Calculated properties

Ti$_3$TeSe$_5$ (space group P31m, no. 157) | MVS | average DOS within approximately ±0.4 eV of the Fermi level: 0.316 states/eV per atom